When a two-dimensional (2D) nanosheet of ordered In<sub>0.75</sub>Ga<sub>0.25</sub>Te is calculated with GGA-PBEsol (remark: doubtful), the VBM depth below vacuum is 5.47 eV. When a sheet of ZrS2 (+1.5% biaxial strain in its plane) is calculated with GGA-PBE, the VBM depth below vacuum is 6.83 eV. When a sheet of Zr2S3Se (on the lattice of Sn2S3Se) is calculated with r2SCAN+rVV10, the VBM depth below vacuum is 6.47 eV. We ran HSE06@PBE on a two-dimensional (2D) nanosheet of BiOCl (bismuth(III) oxychloride) and found that its VBM depth below vacuum is 8.03 eV.